First-principles data

Formula, Case, Functional, Remark, Result
clean α-Al₂O₃(0001) surface, "surface Al atom (bonded to 3 O, and to Co of the adsorbate; 0.4 Å above the adsorbate-free surface's top heavy atom) beside the adsorbed product of the step CCTBA → CO* + C11H10Co2O5* (CCTBA dissociates at its Co-C bond), adsorption density 0.73 nm⁻²", HSE06 ΔSCF on r²SCAN+rVV10 geometries, "its lab check passed, but had no case like this; the product may have lower forms", Al 2p3/2 chemical shift referenced to the substrate's own Al 2p3/2 line -0.52 eV
AlN, "titanium on the aluminum site paired with scandium on the aluminum site, charge -1, spin 1, about Cs symmetry, nucleus: Sc with 4 N at 2.05 to 2.09 Å, part of the defect, 2.85 Å from the atom with the most spin", HSE06, -, spin-up minus spin-down electron count in the atom's Voronoi cell 0.197 electrons; N_s↑ − N_s↓ in the atom's PAW sphere 0.002 electrons; p contribution to the site's PAW-sphere spin magnetisation 0.013 electrons; N_d↑ − N_d↓ in the atom's PAW sphere 0.154 electrons